First-principles data

When an O atom (of a hydroxyl; neighbours In at 2.26 Å (which has 6 O), In at 2.32 Å (6 O); H at 0.973 Å; 0.97 Å from the defect) at interstitial H (charge +1; as a hydroxyl; nearest metals In at 2.5 Å, Ga at 2.6 Å, In at 2.6 Å, Ga at 2.8 Å and In at 2.8 Å) in amorphous In-Ga oxide (In:Ga = 2:1) is calculated with LAK on r²SCAN geometries (remark: such values missed their lab check; a learned potential made the glass), the oxygen-17 quadrupolar coupling C_Q is -6.40 MHz and the η (EFG) is 0.19.
We ran r²SCAN with semicore states on an O atom (bonded to 1 Ga and 2 Zn at 1.82 to 1.92 Å) in a-Ga-Zn-O (cation ratio Ga:Zn = 2:1) (quenched, defect-free, sample ID 4) (remark: such values missed their lab check; a learned potential made the glass; the sign means little, as η is near 1) and found that its oxygen-17 quadrupolar coupling C_Q is 4.08 MHz.
We ran LAK on r²SCAN geometries on an O atom (bonded to 2 Ga and 1 Zn; 2.62 Å from the defect) at interstitial H (charge +1; as a hydroxyl; nearest metals Ga at 2.3 Å, Ga at 2.4 Å, Ga at 2.6 Å, Zn at 2.6 Å and Ga at 3.1 Å) in a-Ga-Zn-O (cation ratio Ga:Zn = 5:1) (remark: such values missed their lab check; a learned potential made the glass) and found that its oxygen-17 quadrupolar coupling C_Q is 4.79 MHz.
We ran HSE06 on r²SCAN geometries on an O atom (bonded to 1 In and 3 Zn; 3.54 Å from the defect) at interstitial H (charge -1; as H on metal; nearest metals Zn at 1.6 Å, Zn at 1.7 Å, Zn at 2.8 Å, Zn at 3.1 Å and Zn at 3.2 Å) in a-In-Zn-O (cation ratio In:Zn = 1:3) (remark: such values missed their lab check; a learned potential made the glass; usually not the lowest form at this charge; includes a lasting rearrangement of the glass) and found that its oxygen-17 quadrupolar coupling C_Q is 2.68 MHz.
When an O atom (bonded to 3 In and 1 Zn; 2.80 Å from the defect) at an O vacancy holding one H (charge -1; as H on metal; the missing O was bonded to 4 In; nearest metals In at 2.1 Å, In at 2.1 Å, In at 2.5 Å, In at 2.6 Å and In at 2.8 Å) in amorphous 3:1:1 indium-gallium-zinc oxide is calculated with r2SCAN (remark: such values missed their lab check; a learned potential made the glass; it may ionize in a larger cell; metals trap two of the electrons, and in HSE06 such forms are almost never as stable as charge +1), the oxygen-17 quadrupolar coupling C_Q is -1.67 MHz and the η (EFG) is 0.52.
When an O atom (bonded to 3 In and 1 Zn; 3.10 Å from the defect) at an O vacancy holding two H (charge +2; as one H on metal and a hydroxyl; the missing O was bonded to 2 In and 2 Zn; nearest metals Zn at 1.9 Å, In at 2.1 Å, Zn at 2.6 Å, In at 3.0 Å and In at 3.6 Å) in amorphous In-Zn oxide (In:Zn = 1:1) is calculated with HSE06 on r²SCAN geometries (remark: such values missed their lab check; a learned potential made the glass; the sign means little, as η is near 1), the oxygen-17 quadrupolar coupling C_Q is 3.86 MHz.
We ran LAK on r²SCAN geometries on an O atom (bonded to 3 In at 2.11 to 2.20 Å) in a-In-Zn-O (cation ratio In:Zn = 2:1) (quenched, defect-free, sample ID 4) (remark: such values missed their lab check; a learned potential made the glass) and found that its oxygen-17 quadrupolar coupling C_Q is -1.55 MHz.
When an O atom (bonded to 1 In and 2 Ga; 3.62 Å from the defect) at an O vacancy (charge +2; the missing O was bonded to 1 Ga and 3 Zn; nearest metals Zn at 2.0 Å, Zn at 2.5 Å, Zn at 2.8 Å, Zn at 2.8 Å and Ga at 3.0 Å) in amorphous 1:3:6 indium-gallium-zinc oxide is calculated with r2SCAN (remark: such values missed their lab check; a learned potential made the glass; includes a lasting rearrangement of the glass), the oxygen-17 quadrupolar coupling C_Q is 5.16 MHz and the η (EFG) is 0.29.
When an O atom (bonded to 3 Ga; 2.88 Å from the defect) (the higher in coupling of 2 such) at an O vacancy holding two H (charge 0; as two H on metals; the missing O was bonded to 3 Ga; nearest metals Ga at 1.9 Å, Ga at 1.9 Å, Ga at 2.1 Å, Ga at 3.1 Å and Ga at 3.6 Å) in a-In-Ga-O (cation ratio In:Ga = 1:5) is calculated with LAK on r²SCAN geometries (remark: such values missed their lab check; a learned potential made the glass), the oxygen-17 quadrupolar coupling C_Q is 5.75 MHz.
When an O atom (bonded to 2 In, 1 Ga and 1 Zn; to 1 In, 1 Ga and 1 Zn without the defect; 2.73 Å from the defect) at an O vacancy (charge +2; the missing O was bonded to 1 In and 2 Ga; nearest metals Ga at 1.7 Å, In at 2.4 Å, Ga at 2.9 Å, Ga at 3.0 Å and In at 3.4 Å) in amorphous 3:2:1 indium-gallium-zinc oxide is calculated with HSE06 on r²SCAN geometries (remark: such values missed their lab check; a learned potential made the glass; includes a lasting rearrangement of the glass; the sign means little, as η is near 1), the oxygen-17 quadrupolar coupling C_Q is 4.89 MHz.
When an O atom (bonded to 1 In and 3 Ga; to 3 Ga without the defect; 3.89 Å from the defect) at an O vacancy (charge +2; the missing O was bonded to 1 In, 1 Ga and 1 Zn; nearest metals Ga at 2.0 Å, Zn at 2.3 Å, In at 2.8 Å, Ga at 3.1 Å and Zn at 3.1 Å) in amorphous 1:4:1 indium-gallium-zinc oxide is calculated with HSE06 on r²SCAN geometries (remark: such values missed their lab check; a learned potential made the glass; includes a lasting rearrangement of the glass; the sign means little, as η is near 1), the oxygen-17 quadrupolar coupling C_Q is -4.51 MHz.
We ran LAK on r²SCAN geometries on an O atom (bonded to 2 In and 2 Zn; 3.99 Å from the defect) at interstitial H (charge +1; as a hydroxyl; nearest metals Ga at 2.6 Å, In at 2.7 Å, In at 2.8 Å, In at 2.9 Å and Zn at 3.3 Å) in amorphous In-Ga-Zn oxide (In:Ga:Zn = 5:1:6) (remark: such values missed their lab check; a learned potential made the glass) and found that its oxygen-17 quadrupolar coupling C_Q is -1.88 MHz.
We ran r2SCAN on an O atom (bonded to 1 In and 2 Ga; 2.81 Å from the defect) at interstitial H (charge +1; as a hydroxyl; nearest metals Ga at 2.3 Å, In at 2.7 Å, Ga at 3.1 Å, In at 3.3 Å and Ga at 3.3 Å) in a-In-Ga-O (cation ratio In:Ga = 1:2) (remark: such values missed their lab check; a learned potential made the glass) and found that its oxygen-17 quadrupolar coupling C_Q is 5.68 MHz and its η (EFG) is 0.43.
When an O atom (bonded to 4 In; 2.85 Å from the defect) at an O vacancy (charge +2; the missing O was bonded to 3 In; nearest metals In at 1.9 Å, In at 2.1 Å, In at 3.0 Å, In at 3.6 Å and In at 3.7 Å) in a-In-Zn-O (cation ratio In:Zn = 5:1) is calculated with HSE06 on r²SCAN geometries (remark: such values missed their lab check; a learned potential made the glass; includes a lasting rearrangement of the glass), the oxygen-17 quadrupolar coupling C_Q is 3.18 MHz.
We ran HSE06 on r²SCAN geometries on an O atom (bonded to 1 Ga and 3 Zn; 3.68 Å from the defect) at interstitial H (charge -1; as a hydroxyl; nearest metals Zn at 2.3 Å, Zn at 2.4 Å, Zn at 2.6 Å, Zn at 2.7 Å and Ga at 3.0 Å) in amorphous Ga-Zn oxide (Ga:Zn = 1:2) (remark: such values missed their lab check; a learned potential made the glass; metals trap two of the electrons, and in HSE06 such forms are almost never as stable as charge +1; includes a lasting rearrangement of the glass) and found that its oxygen-17 quadrupolar coupling C_Q is -3.23 MHz.
We ran r2SCAN on an O atom (bonded to 1 In and 2 Ga; 3.02 Å from the defect) at an O vacancy holding one H (charge -1; as H on metal; the missing O was bonded to 2 Ga and 1 Zn; nearest metals Ga at 1.4 Å, Ga at 2.1 Å, Zn at 2.6 Å, Ga at 2.9 Å and Ga at 3.1 Å) in amorphous 1:2:1 indium-gallium-zinc oxide (remark: such values missed their lab check; a learned potential made the glass; it may ionize in a larger cell; metals trap two of the electrons, and in HSE06 such forms are almost never as stable as charge +1) and found that its oxygen-17 quadrupolar coupling C_Q is 3.84 MHz and its η (EFG) is 0.74.
When an O atom (bonded to 2 In and 1 Ga; 3.24 Å from the defect) at an O vacancy (charge +2; the missing O was bonded to 2 In and 1 Zn; nearest metals Zn at 1.9 Å, In at 2.2 Å, In at 2.3 Å, In at 3.2 Å and In at 3.5 Å) in amorphous 10:1:1 indium-gallium-zinc oxide is calculated with LAK on r²SCAN geometries (remark: such values missed their lab check; a learned potential made the glass), the oxygen-17 quadrupolar coupling C_Q is 4.54 MHz.
When an O atom (bonded to 1 In, 1 Ga and 1 Zn at 1.94 to 2.15 Å) in amorphous 2:3:1 indium-gallium-zinc oxide (quenched, defect-free, sample ID 5) is calculated with LAK on r²SCAN geometries (remark: such values missed their lab check; a learned potential made the glass), the oxygen-17 quadrupolar coupling C_Q is 3.76 MHz.
When an O atom (bonded to 1 In, 1 Ga and 2 Zn; to 2 In, 1 Ga and 1 Zn without the defect; 2.62 Å from the defect) at an O vacancy holding two H (charge 0; as two H on metals; the missing O was bonded to 2 In and 2 Zn; nearest metals In at 2.0 Å, Zn at 2.0 Å, Zn at 2.2 Å, In at 2.7 Å and Ga at 3.3 Å) in a-InGaZnO4 obtained at a quenching rate of 3 K ps⁻¹ is calculated with LAK on r²SCAN geometries (remark: such values missed their lab check; a learned potential made the glass), the oxygen-17 quadrupolar coupling C_Q is 3.49 MHz.
We ran HSE06 on r²SCAN geometries on an O atom (bonded to 2 In and 1 Ga; to 2 In, 1 Ga and 1 Zn without the defect; 2.51 Å from the defect) at an O vacancy (charge +2; the missing O was bonded to 4 In; nearest metals In at 2.3 Å, In at 2.5 Å, In at 2.6 Å, Zn at 3.2 Å and In at 3.4 Å) in amorphous 4:2:3 indium-gallium-zinc oxide (remark: such values missed their lab check; a learned potential made the glass) and found that its oxygen-17 quadrupolar coupling C_Q is 5.28 MHz.
When an O atom (bonded to 1 In, 1 Ga and 2 Zn; 3.75 Å from the defect) at an O vacancy with one H 2.6 Å away (charge -1; as H on metal; the missing O was bonded to 1 Ga and 3 Zn; the metals nearest to the vacant site are Ga at 1.5 Å, Zn at 1.7 Å, Zn at 1.8 Å, Zn at 3.0 Å and Ga at 3.3 Å) in amorphous 1:3:2 indium-gallium-zinc oxide is calculated with LAK on r²SCAN geometries (remark: such values missed their lab check; a learned potential made the glass; metals trap two of the electrons, and in HSE06 such forms are almost never as stable as charge +1; the sign means little, as η is near 1), the oxygen-17 quadrupolar coupling C_Q is -1.53 MHz.
We ran LAK on r²SCAN geometries on an O atom (bonded to 1 In and 2 Zn at 1.91 to 2.12 Å) in amorphous 4:1:1 indium-gallium-zinc oxide (quenched, defect-free, sample ID 6) (remark: such values missed their lab check; a learned potential made the glass) and found that its oxygen-17 quadrupolar coupling C_Q is 4.82 MHz.
When an O atom (bonded to 2 In and 2 Ga at 1.89 to 2.22 Å) in amorphous In-Ga oxide (In:Ga = 1:1) (defect-free, quenched sample 7) is calculated with r²SCAN with semicore states (remark: such values missed their lab check; a learned potential made the glass), the oxygen-17 quadrupolar coupling C_Q is -1.76 MHz.
We ran LAK on r²SCAN geometries on an O atom (bonded to 2 In, 1 Ga and 1 Zn; 3.74 Å from the defect) at interstitial H (charge -1; as H on metal; nearest metals In at 1.9 Å, In at 2.0 Å, In at 3.0 Å, Zn at 3.5 Å and Zn at 3.6 Å) in amorphous 2:1:3 indium-gallium-zinc oxide (remark: such values missed their lab check; a learned potential made the glass; usually not the lowest form at this charge; includes a lasting rearrangement of the glass) and found that its oxygen-17 quadrupolar coupling C_Q is -1.67 MHz.